Simulation summary

crystal; system; method; remark; result
baddeleyite-type HfO₂; Se dopant on an O site, charge -1, spin 1/2, on the O site with 3 Hf at a mean 2.08 Å, about C1 symmetry, nucleus: O with 4 Hf at 2.13 to 2.27 Å, 2.13 Å from the atom with the most spin; DD-PBE0 on HSE06 geometries; -; "isotropic ¹⁷O hyperfine coupling a 0.86 MHz; axial ¹⁷O hyperfine coupling b (A∥ = a + 2b) -6.31 MHz; quadrupole coupling eQVzz/h of ¹⁷O -0.39 MHz; net spin on the atom (in its Voronoi cell) 0.076 electrons"
sapphire (Al₂O₃); C–Zn complex (C_O–Zn_Al), charge 0, spin 1/2, about C1 symmetry, nucleus: O with 4 Al at 1.83 to 1.98 Å, 2.5 Å from the atom with the most spin; r²SCAN on HSE06 geometries; "this charge is never the stable one; in a test radical the isotropic part was over 25% off the all-electron value"; "isotropic ¹⁷O hyperfine coupling a -25.2 MHz; axial ¹⁷O hyperfine coupling b (A∥ = a + 2b) -9.70 MHz"